{"formula": "Mg2Ru2Sn", "case": "(100)-oriented film, thickness ≈ 10 Å, indices referred to the ordered cell, Ag substituted for the outermost Mg", "xc": "PBEsol", "mean NN distance [angstrom]": 2.557, "distance between the outermost atomic planes [angstrom]": 8.196, "separation between a replacement atom and the closest atom in the rest of the thin film [angstrom]": 2.733}
{"formula": "(001)-oriented tetragonal Rh8Ni surface", "sg": "I4/mmm", "case": "5.6 Å thin film", "xc": "r²SCAN", "mean NN distance [angstrom]": 2.582, "film thickness (nucleus to nucleus) [angstrom]": 3.658, "minimum nearest-neighbour distance [angstrom]": 2.537}